Simulation summary

With r2SCAN meta-GGA, we obtain for NaAgMoO4 [Pnma] an elastic modulus c44 of 15.9 GPa, an elastic modulus c55 of 21.3 GPa and an elastic modulus c66 of 16.4 GPa.

With r2SCAN meta-GGA, we obtain for V₂CoIrGe₂ [Pm, monoclinic] an elastic modulus c44 of 80.1 GPa, an elastic modulus c55 of 79.3 GPa, an elastic modulus c66 of 84.3 GPa, an elastic modulus c15 of -11.7 GPa, an elastic modulus c25 of 15.7 GPa and an elastic modulus c35 of 2.7 GPa.

With r2SCAN meta-GGA, we obtain for YbRhIn₄ [Pmma, orthorhombic] an elastic modulus c44 of 46.3 GPa, an elastic modulus c55 of 40.5 GPa and an elastic modulus c66 of 47.9 GPa.

With r2SCAN meta-GGA, we obtain for Sc₂Ru₄Ga₃ [C2/m, monoclinic] an elastic modulus c44 of 46.4 GPa, an elastic modulus c55 of 66.5 GPa, an elastic modulus c66 of 91.1 GPa, an elastic modulus c15 of 25.1 GPa, an elastic modulus c25 of -0.3 GPa and an elastic modulus c35 of -18.2 GPa.

With r2SCAN meta-GGA, we obtain for Ca2Rh2Si [C2/c] an elastic modulus c44 of 29.6 GPa, an elastic modulus c55 of 38.8 GPa, an elastic modulus c66 of 33.9 GPa, an elastic modulus c15 of -18.0 GPa, an elastic modulus c25 of 2.7 GPa and an elastic modulus c35 of -8.4 GPa.

With r2SCAN meta-GGA, we obtain for ScTiGa [P4/nmm, tetragonal] an elastic modulus c11 of 121 GPa, an elastic modulus c12 of 98.9 GPa, an elastic modulus c13 of 46.9 GPa, an elastic modulus c33 of 189 GPa, an elastic modulus c44 of 57.5 GPa and an elastic modulus c66 of 94.4 GPa.

Calculations on ZrCu₂Al₅ [I4/mmm, tetragonal] with r2SCAN meta-GGA yield an elastic modulus c11 of 229 GPa, an elastic modulus c12 of 48.1 GPa, an elastic modulus c13 of 85.4 GPa, an elastic modulus c33 of 196 GPa, an elastic modulus c44 of 100 GPa and an elastic modulus c66 of 61.2 GPa.

With r2SCAN meta-GGA, we obtain for AgB₂S₄O₁₆ [P-1, triclinic] an elastic modulus c44 of 31.6 GPa, an elastic modulus c55 of 15.2 GPa, an elastic modulus c66 of 7.2 GPa, an elastic modulus c14 of -5.4 GPa, an elastic modulus c15 of -3.2 GPa and an elastic modulus c16 of -4.1 GPa.